compound; space group; case; method; result; lab value
tetragonal Pb2SbTe; No. 129; -; r²SCAN, for the best-conducting or the mean polarisation; energy of the first plasmon for the polarisation of highest conductivity or averaged over polarisations 5.79 eV; -
monoclinic intermetallic ScRh4Ir; No. 12; -; r2SCAN meta-GGA; mean atomic volume 14 A^3/atom; -
cubic LuRu3C (lutetium ruthenium carbide); No. 221; -; r2SCAN meta-GGA; "hyperbolic bandwidth 0.00 eV; CIELAB chroma C*_ab 6; color coordinate L* 75; color coordinate a* -1; CIE 1976 colour parameter b* -6; plasma energy (minimum over polarisation directions) 4.49 eV"; -
tetragonal intermetallic Ti2ZnAl; No. 123; -; r²SCAN with the coupling to phonons; electronic specific heat coefficient γ calculated with r2SCAN 11.64 mJ/(mol K²); -
cubic Cs2ScGaBr6 (cesium scandium gallium bromide); No. 225; -; r²SCAN+rVV10 with independent particles and HSE06's gap; "independent-particle electronic dielectric constant 3.81; Abbe number 15.0; polarization anisotropy of the absorption onset 0.00 eV; abs. coeff. (589 nm) 0.00 per μm"; -
monoclinic Mg2NbN3 (magnesium niobium nitride); No. 9; -; r²SCAN+rVV10; E_f -1.3 eV/atom; -
cubic lithium oxychloride; No. 221; -; r2SCAN meta-GGA; "TDDFT absorption depth at 30.4 nm 61.7 nm; TDDFT absorption depth at 58.4 nm 13.5 nm; reflectance at a wavelength of 30.4 nm from time-dependent density functional theory 0.24 %; reflectance at a wavelength of 58.4 nm from time-dependent density functional theory 8.4 %; absorption length ratio L_abs(30.4 nm)/L_abs(58.4 nm) 4.6"; -
rhombohedral Li2Sr2As2Te; No. 166; gap: own, wavelength: 589, thickness: 500; PBE with independent particles and PBE's gap, where absorption reaches 1 per μm; photon energy at α = 1 × 10⁴ cm⁻¹ 0.91 eV; -
Na3Pb2La3Se8; C222; temperature: 300, doping: 18; scattering in proportion to the density of states in r²SCAN; "n-type Seebeck coefficient S at 10¹⁸ cm⁻³ and 300 K (DOS-proportional scattering) -334 uV/K; thermopower at 300 K for hole doping of 10¹⁸ cm⁻³ (scattering rate ∝ DOS) 452 uV/K"; -
tetragonal LaRh2Ge2 (lanthanum rhodium germanide); No. 139; -; r²SCAN+rVV10; "volumetric mass density 8.81 g/cm^3; formation energy with respect to competing phases -47 meV/atom; cohesive energy per atom 5.77 eV/atom; total DOS at the Fermi energy 0.49 per eV per atom"; -
cubic intermetallic Hg3Tl; No. 221; -; GGA-PBEsol; "volumetric mass density 13.31 g/cm^3; total DOS at the Fermi energy 0.26 per eV per atom"; -
hexagonal LaReH9 (lanthanum rhenium hydride); No. 187; -; r2SCAN meta-GGA; "volumetric mass density 6.09 g/cm^3; formation energy with respect to competing phases -23 meV/atom; cohesive energy per atom 3.22 eV/atom; total DOS at the Fermi energy 0.17 per eV per atom"; -
tetragonal CaIr2Si2 (calcium iridium silicide); No. 139; -; r2SCAN meta-GGA; E_f -1.0 eV/atom; -
Ca4Ti3GeO12; P21/c; -; r2SCAN meta-GGA; "high-frequency dielectric constant 5.17; minimum optical phonon frequency at q = 0 110 cm^-1; maximum phonon frequency ω_max at Γ (with NAC) 822 cm^-1; mean infrared-active phonon frequency 161 cm^-1"; -
tetragonal YPd2BeSi (yttrium palladium beryllium silicide); No. 107; -; phonons alone in PBEsol, at 300 K; electron mean free path at 300 K 6.4 nm; -
Y2O2(CO3); Cmcm; -; HSE06 hybrid DFT; static ε_r 12; -
hexagonal Ce2BeSi3 (cerium beryllium silicide); No. 187; -; GGA-PBE; mean atomic volume 19 A^3/atom; -
hexagonal LaNiPbH2 (lanthanum nickel lead hydride); No. 194; -; r2SCAN meta-GGA; mean atomic volume 15 A^3/atom; -
monoclinic SbS2; No. 12; -; HSE06 hybrid DFT; calculated E_g (direct) 1.35 eV; -
tetragonal NaLi2NbS4 (sodium lithium niobium sulfide); No. 121; -; r2SCAN meta-GGA; "volumetric mass density 2.29 g/cm^3; cohesive energy per atom 4.13 eV/atom"; -
triclinic As8O11; No. 1; -; r2SCAN meta-GGA; total magnetic moment per atom 0.0 μB/atom; -
orthorhombic aluminum iodide; No. 62; -; r²SCAN+rVV10; "volumetric mass density 4.14 g/cm^3; formation energy with respect to competing phases 20 meV/atom; cohesive energy per atom 2.74 eV/atom"; AlI3 (P21/c): density = 3.98 g/cm³ (288 to 298 K), cohesive energy = 209 kcal/mol (298 K)
tetragonal strontium selenogallate; No. 125; -; r2SCAN meta-GGA; mean atomic volume 27 A^3/atom; -
tetragonal chromium selenide bromide; No. 109; -; r²SCAN+rVV10; total magnetic moment per atom 1.0 μB/atom; -
trigonal K2Mg2Si2O7; No. 162; -; r²SCAN+rVV10; static ε_r 8; -
orthorhombic lithium magnesium nitride; No. 62; -; r2SCAN meta-GGA; "m*_DOS,e 0.57 m0; lightest principal electron mass 0.35 m0; maximum directional electron effective mass 0.45 m0; energy of the next band above the CBM at the same k-point, relative to the CBM 0.04 eV; hole DOS mass 3.04 m0; smallest principal effective mass of holes 0.84 m0"; -
monoclinic InAlS3 (indium aluminum sulfide); No. 9; -; HSE06+D3; mean atomic volume 22 A^3/atom; -
hexagonal SrPd9Sb2P3; No. 194; -; r2SCAN meta-GGA; "volumetric mass density 8.27 g/cm^3; formation energy with respect to competing phases 1 meV/atom; cohesive energy per atom 4.22 eV/atom; total DOS at the Fermi energy 0.46 per eV per atom"; -
tetragonal LiPbSb2 (lithium lead antimonide); No. 129; -; r²SCAN+rVV10; E_f -0.2 eV/atom; -
trigonal NaBaLaCl6 (sodium barium lanthanum chloride); No. 143; -; r²SCAN, of the electrons alone, at long wavelengths; "refractive index n 1.790; Δn 0.037"; -
orthorhombic Cs2SrHfO4 (cesium strontium hafnium oxide); No. 20; -; r2SCAN meta-GGA; total magnetic moment per atom 0.0 μB/atom; -
half-Heusler MgPtSn; -; -; GGA-PBEsol; "volumetric mass density 9.07 g/cm^3; total DOS at the Fermi energy 0.43 per eV per atom"; -